DFT results

Crystal; Space group; Case; Method; Remark; Hf-177 isotropic HFCC [MHz]; Axial part (A∥ − A_iso)/2 of the ¹⁷⁷Hf hyperfine tensor [MHz]
monoclinic hafnium oxide; P21/c; complex formed by C incorporated on the O sublattice and Zr incorporated on the Hf sublattice (CO–ZrHf), charge +3, spin 1/2, on the O site with 3 Hf at a mean 2.08 Å, about C1 symmetry, nucleus: Hf with 6 O at 2.03 to 2.28 Å and 1 C at 2.45 Å, 2.45 Å from the atom with the most spin; HSE; the isotropic part lacks core polarization; 60.3; 6.82